First-principles data

At the r²SCAN+rVV10 level, C$_{2}$H$_{4}$ONF [P$\bar{1}$] shows a mean Bader atomic volume of carbon of 6.3 Å^3, a mean Bader atomic volume of hydrogen of 4.1 Å^3, a mean Bader atomic volume of oxygen of 16.5 Å^3, a mean Bader atomic volume of nitrogen of 15.5 Å^3 and a mean Bader atomic volume of fluorine of 15.2 Å^3.
According to r²SCAN, YPdAl$_{4}$Ge$_{2}$ [R$\bar{3}$m] has a mean Bader atomic volume of yttrium of 16.4 Å^3, a mean Bader atomic volume of palladium of 35.8 Å^3, a mean Bader atomic volume of aluminum of 8.6 Å^3 and a mean Bader atomic volume of germanium of 34.3 Å^3.
At the r²SCAN level, CaYCuSe2S [Cmcm] shows a mean Bader atomic volume of calcium of 14.2 Å^3, a mean Bader atomic volume of yttrium of 14.4 Å^3, a mean Bader atomic volume of copper of 13.9 Å^3, a mean Bader atomic volume of selenium of 31.8 Å^3 and a mean Bader atomic volume of sulfur of 26.4 Å^3.
According to r²SCAN+rVV10, C$_{10}$H$_{8}$Cl$_{2}$CoN$_{2}$ [P$\bar{1}$] has a mean Bader atomic volume of nitrogen of 12.5 Å^3, a mean Bader atomic volume of hydrogen of 6.0 Å^3, a mean Bader atomic volume of cobalt of 11.1 Å^3, a mean Bader atomic volume of carbon of 10.2 Å^3 and a mean Bader atomic volume of chlorine of 32.0 Å^3.
According to r²SCAN, MoFe3Ir12 [P4/mmm] has a mean Bader atomic volume of molybdenum of 11.2 Å^3, a mean Bader atomic volume of iron of 9.1 Å^3 and a mean Bader atomic volume of iridium of 15.4 Å^3.
At the r²SCAN level, Ba$_{3}$BiRh$_{2}$O$_{9}$ [P$\bar{3}$m1] shows a mean Bader atomic volume of barium of 22.0 Å^3, a mean Bader atomic volume of bismuth of 14.7 Å^3, a mean Bader atomic volume of rhodium of 10.5 Å^3 and a mean Bader atomic volume of oxygen of 12.5 Å^3.
According to r²SCAN, NiRhSn$_{4}$ [I4/mcm] has a mean Bader atomic volume of nickel of 14.5 Å^3, a mean Bader atomic volume of rhodium of 18.6 Å^3 and a mean Bader atomic volume of tin of 21.1 Å^3.
According to r²SCAN, Ca2Zn7In [P-4m2] has a mean Bader atomic volume of calcium of 14.8 Å^3, a mean Bader atomic volume of zinc of 20.1 Å^3 and a mean Bader atomic volume of indium of 24.6 Å^3.
At the r²SCAN level, CaTi(BO$_{3}$)$_{2}$ [R$\bar{3}$] shows a mean Bader atomic volume of calcium of 11.9 Å^3, a mean Bader atomic volume of titanium of 6.8 Å^3, a mean Bader atomic volume of boron of 1.5 Å^3 and a mean Bader atomic volume of oxygen of 13.8 Å^3.
According to r²SCAN, FrZnH3 [P21/c] has a mean Bader atomic volume of francium of 45.4 Å^3, a mean Bader atomic volume of zinc of 17.3 Å^3 and a mean Bader atomic volume of hydrogen of 13.4 Å^3.
At the r²SCAN+rVV10 level, UBr2F2 [C2/m] shows a mean Bader atomic volume of uranium of 18.1 Å^3, a mean Bader atomic volume of bromine of 39.8 Å^3 and a mean Bader atomic volume of fluorine of 16.0 Å^3.
According to r²SCAN+U, FeCr$_{2}$Ti$_{3}$(PO$_{4}$)$_{6}$ [P1] has a mean Bader atomic volume of iron of 9.3 Å^3, a mean Bader atomic volume of chromium of 11.9 Å^3, a mean Bader atomic volume of titanium of 6.9 Å^3, a mean Bader atomic volume of phosphorus of 2.8 Å^3 and a mean Bader atomic volume of oxygen of 15.3 Å^3.